Calculated properties

PBEsol gives Lu2C3N6 (space group R32) (+0.75% biaxial strain in the (10-10) plane) a frequency of the lowest Γ-point optical mode (negative values denote imaginary frequencies) of 79.09 cm⁻¹, a one-third of the trace of the high-frequency dielectric tensor of 3.970 and a static refractive index n(0) averaged over directions of 1.992.